Calculated properties

cubic Rh (metallic rhodium) (space group Fm$\bar{3}$m), random substitution of rhodium by gallium, concentration of 12.0 per 100 host sites by GGA-PBEsol → root-mean-square displacement of the atoms from their lattice sites 0.04 Å, largest principal strain against the perfect crystal at equal volume (in any cell, uncertain by up to 2 points) 0.3 %
amorphous phase of In-Ga-Zn-O with 3:2:1 cation stoichiometry, O atom (bonded to 3 In and 1 Zn; 3.99 Å from the defect) at an O vacancy (charge 0; the missing O was bonded to 4 In; nearest metals In at 1.7 Å, In at 2.1 Å, In at 2.1 Å, In at 2.3 Å and Ga at 3.3 Å) by HSE06 on r²SCAN geometries (remark: such values missed their lab check; a learned potential made the glass) → quadrupole coupling C_Q of ¹⁷O 2.97 MHz
monoclinic HfO$_2$($\bar{1}$11), starting from the bare surface, with 2 Br put in place of O at 3.1 per nm², recoil ejection of Hf from the surface, kick along the outward normal to Hf, 5 Hf-O and 2 Hf-Br bonds to the surface, 2.43 Å below the highest atom, 1.31 nm² cell at 0 K by r2SCAN meta-GGA → mean length of its Hf-O bonds to the surface (before the kick) 2.11 Å, mean length of its Hf-Br bonds to the surface (before the kick) 2.79 Å, Bader charge of the kicked Hf (before the kick) 2.56 e, mean Bader charge of the Br bonded to it (before the kick) -0.62 e, mean Bader charge of the O bonded to it (before the kick) -1.29 e
N vacancy with added H and F near the interface of Al2O3 on GaN(0001), 1.5 Å inside GaN from interface 1, Al$_2$O$_3$/GaN on the (0001) Ga face by HSE06 hybrid DFT (remark: one site in one model) → net spin moment (charge state +1) 0.00 μB
amorphous phase of In-Ga-Zn-O with 2:1:3 cation stoichiometry, O atom (of a hydroxyl; neighbours Zn at 2.03 Å (which has 4 O), In at 2.16 Å (5 O), In at 2.41 Å (6 O); H at 1.019 Å; 1.02 Å from the defect) at interstitial H (charge +1; as a hydroxyl; nearest metals Zn at 2.4 Å, Zn at 2.4 Å, In at 2.7 Å, In at 2.8 Å and In at 2.8 Å), spectrum broadened by 1 eV, photon energies calibrated using the experimental ZnO peak by r²SCAN with a full core hole (remark: such values missed their lab check; a learned potential made the glass) → onset of the O K-edge absorption (where the cross-section reaches 0.25 Mb) 532.68 eV, centroid of the O K-edge absorption (over 528 to 548 eV) 539.55 eV, peak energy of the O K-edge absorption (1st of 2 peaks) 535.1 eV, peak energy of the O K-edge absorption (2nd of 2 peaks) 540.2 eV
amorphous InGaZnO$_4$ with an amorphous Al$_2$O$_3$ overlayer, O vacancy (charge 0; 3.9 Å into the amorphous InGaZnO4 from the interface; nearest its centre are Ga at 1.4 Å, Zn at 1.8 Å and Ga at 2.1 Å) in a stack by PBEsol on HSE06 geometries (remark: atoms' shifts narrowly missed their lab check; one small model of the interface; includes a wider rearrangement of the stack) → initial-state Ga 2p binding-energy shift caused by the defect (one atom 1.4 Å from the defect's centre) -0.06 eV, initial-state Zn 2p binding-energy shift caused by the defect (one atom 1.8 Å from the defect's centre) 0.08 eV, initial-state Ga 2p binding-energy shift caused by the defect (one atom 2.1 Å from the defect's centre) 0.07 eV, initial-state O 1s binding-energy shift caused by the defect (one atom 2.4 Å from the defect's centre) 0.24 eV, initial-state O 1s binding-energy shift caused by the defect (one atom 2.6 Å from the defect's centre) -0.05 eV, initial-state O 1s binding-energy shift caused by the defect (one atom 2.7 Å from the defect's centre) 0.32 eV
AlHI* → AlI* + H* step on the (001) face of Al/Cu-terminated η2-CuAl, indexed with b < c < a by harmonic transition-state theory on optB88-vdW//rev-vdW-DF2 (remark: the same calculation in rev-vdW-DF2 missed its lab check on barriers) → log10 of the forward rate constant in s⁻¹ (200 °C) 6.3, log10 of the forward rate constant in s⁻¹ (300 °C) 7.5, log10 of the forward rate constant in s⁻¹ (400 °C) 8.5, log10 of the backward rate constant in s⁻¹ (300 °C, per site at unit coverages) 7.8
cubic boron monoarsenide (space group F$\bar{4}$3m), defect pair of a substitutional Si impurity at the B site and H in an interstitial position ($\mathrm{Si_{B}}$–$\mathrm{H_{i}}$), charge 0, C3v symmetry, local vibrational mode: the 3rd highest of 4, mostly of atoms other than the defect's H, 2-fold degenerate, in a phonon gap by r2SCAN meta-GGA (remark: its lab check passed, but had no case like this) → harmonic wavenumber 516 cm-1, harmonic wavenumber (64-site cell, one k-point) 512 cm-1
Si(001) 2x1 (rest of the surface covered with H), reaction GeCl3* + H* → GeCl2* + HCl(g) (elimination from an adsorbed fragment; the group's Cl leaves with the other site's H) at the two atoms of one dimer (Si-GeCl3 and Si-H), simulation box cross-sectional area: 2.36 nm2 by RPBE//r²SCAN+rVV10 (remark: not checked against measurements; the saddle may be that of another motion) → activation barrier 2.34 eV
alpha-molybdenum(IV) telluride, substitutional Rh impurity at the Mo site ($\mathrm{Rh_{Mo}}$) by G₀W₀@r²SCAN + r²SCAN+rVV10 relaxation energies (remark: less sure for a partly filled d or f shell; not converged with the cell's size; not checked against measurements) → transition level above valence band (+1/0) 0.38 eV
rutile SnO2 (space group P42/mnm), F on O's site next to N on O's site, charge 0, C2v symmetry, local vibrational mode: the 3rd highest of 3, in a phonon gap by PBEsol at r²SCAN's lattice (remark: its lab check passed, but had no case like this) → harmonic wavenumber 414 cm-1
4H-carborundum (space group P6$_3$mc), defect pair of a substitutional Cl impurity at the C site and a substitutional vanadium impurity at the Si site, 4H polytype, charge +3, spin 1/2, on the quasi-cubic site of C and the quasi-cubic site of Si, about Cs symmetry, nucleus: V with 4 C at 1.88 to 2.22 Å, 1 Cl at 2.47 Å and 3 Si at 2.57 to 2.62 Å, part of the defect and with the most spin by PBEsol on HSE06 geometries (remark: transition-metal guests' couplings missed their lab check; the orbital term is left out, and may be large) → isotropic ⁵¹V hyperfine coupling a -97.4 MHz, axial ⁵¹V hyperfine coupling b (A∥ = a + 2b) -75.2 MHz